Crystal & Symmetry & System & measured & Theory & Remark & Enthalpy of formation [eV atom⁻¹] \\
\hline
Mn2Ti3AlS8 & R-3m & - & - & HSE06 & - & -1.44 \\
LaCo₄B & P6/mmm, no. 191 & FM state & - & PBEsol & - & -0.22 \\
aluminum arsenate (AlAsO₄) & C2, no. 5 & - & AlAsO4 (P3121): formation enthalpy -1431.1 kJ/mol (298.15 K) & HSE06 & - & -1.93 \\
SnHg2STe2 & C2/m & - & - & HSE06 & doubtful: it includes the strain energy of another functional's geometry & -0.15 \\
TiPd₂O₆ & P3̄1m, no. 162 & - & - & MS2 & - & -1.44 \\
Hf4Si2GeZn & P-6m2 & - & - & PET-MAD-S 1.6 (machine-learned potential) & - & -0.41 \\
C₆H₂B₂Cl₂O₄ & P1̄, no. 2 & - & - & LDA & - & -0.89 \\
PbCuO₂ & Cmmm, no. 65 & - & - & r2SCAN & - & -0.80 \\
Ba2Mo3O8 & C2/m & - & - & PBEsol & - & -2.20 \\
Ag₈Al₃Ga₃ & Pm, no. 6 & Pm configuration, 29% heteroatomic pairs & - & BLYP & doubtful: it includes the strain energy of another functional's geometry & 0.06 \\
Fe₃CoPdNi & P4mm, no. 99 & - & - & PBEsol & - & 0.06 \\
Cr₄AgHgSe₈ & F4̄3m, no. 216 & - & - & r2SCAN & - & -0.68 \\